Calculated properties

ωB97X-D3(BJ) predicts that gaseous SrCl2⁺ (doublet, cation of: strontium dichloride) has a Hirshfeld partial charge on strontium of 1.22 e, a net charge on each Cl atom from Hirshfeld population analysis of -0.11 e, a Hirshfeld atomic spin population of strontium of 0.01 and a Hirshfeld ρ<sub>s</sub> per Cl atom of 0.50. ωB97X-D3(BJ) gives gaseous SrCp (name: (cyclopentadienyl)strontium) a Hirshfeld partial charge on strontium of 0.40 e, a net Hirshfeld charge on the C₅H₅ ligand of -0.40 e, a Hirshfeld atomic spin population of strontium of 0.94 and a Hirshfeld spin density on the cyclopentadienyl ligand of 0.06. ωB97X-D3(BJ) gives gaseous SrS⁻ (doublet, anion of: strontium monosulfide) a Hirshfeld partial charge on strontium of -0.04 e, a Hirshfeld partial charge on sulfur of -0.96 e, a Hirshfeld atomic spin population of strontium of 0.94 and a Hirshfeld atomic spin population of sulfur of 0.06. ωB97X-D3(BJ) predicts that gaseous SrCl2 (name: strontium dichloride) has a Hirshfeld partial charge on strontium of 0.95 e and a net charge on each Cl atom from Hirshfeld population analysis of -0.47 e. ωB97X-D3(BJ) predicts that gaseous Sr(C5Me5) (name: (pentamethylcyclopentadienyl)strontium) has a Hirshfeld partial charge on strontium of 0.31 e, a Hirshfeld charge on the pentamethylcyclopentadienyl ligand of -0.32 e, a Hirshfeld atomic spin population of strontium of 0.93 and a Hirshfeld spin population on the pentamethylcyclopentadienyl ligand of 0.07. ωB97X-D3(BJ) gives gaseous Sr(OH) (name: hydroxostrontium) a Hirshfeld partial charge on strontium of 0.45 e, a Hirshfeld charge on the OH ligand of -0.45 e, a Hirshfeld atomic spin population of strontium of 0.99 and a Hirshfeld spin population on the hydroxo ligand of 0.01. ωB97X-D3(BJ) predicts that gaseous SrBr2⁻ (doublet, anion of: strontium dibromide) has a Hirshfeld partial charge on strontium of 0.05 e, a net charge on each Br atom from Hirshfeld population analysis of -0.53 e, a Hirshfeld atomic spin population of strontium of 0.96 and a Hirshfeld ρ<sub>s</sub> per Br atom of 0.02.